Simulation summary

r2SCAN run on V [Im-3m, No. 229], N_i center, under 1 bar each of NH3 and H2, if no compound forms (remark: this method missed its lab check on heats of solution; run without spin, though r2SCAN would give the crystal moments; beyond the dilute limit, so only a formal value) finished: base-10 logarithm of the solid solubility of nitrogen at 100 °C in atoms per matrix atom = 36.7, base-10 logarithm of the solid solubility of nitrogen at 400 °C in atoms per matrix atom = 21.1, base-10 logarithm of the solid solubility of nitrogen at 800 °C in atoms per matrix atom = 14.0
r2SCAN run on W [Im-3m, No. 229], one nitrogen atom captured by a single vacancy, vacancies in equilibrium, under 1 bar each of NH3 and H2, if no compound forms (remark: not checked against measurements) finished: base-10 logarithm of the solid solubility of nitrogen at 100 °C in atoms per matrix atom = -40.1, base-10 logarithm of the solid solubility of nitrogen at 400 °C in atoms per matrix atom = -21.3, base-10 logarithm of the solid solubility of nitrogen at 800 °C in atoms per matrix atom = -12.4
PBEsol on rescaled RPBE geometries run on Ni [Fm-3m, No. 225], one nitrogen atom captured by a single vacancy, ferromagnetic, vacancies in equilibrium, under 1 bar each of NH3 and H2, if no compound forms (remark: not checked against measurements) finished: base-10 logarithm of the solid solubility of nitrogen at 100 °C in atoms per matrix atom = -32.5, base-10 logarithm of the solid solubility of nitrogen at 400 °C in atoms per matrix atom = -17.1, base-10 logarithm of the solid solubility of nitrogen at 800 °C in atoms per matrix atom = -9.8
PBEsol on rescaled r²SCAN geometries run on IrSi [Pnma], interstitial N, under 1 bar each of NH3 and H2, if no compound forms (remark: not checked against measurements) finished: base-10 logarithm of the solid solubility of nitrogen at 100 °C in atoms per matrix atom = -34.0, base-10 logarithm of the solid solubility of nitrogen at 400 °C in atoms per matrix atom = -18.5, base-10 logarithm of the solid solubility of nitrogen at 800 °C in atoms per matrix atom = -11.2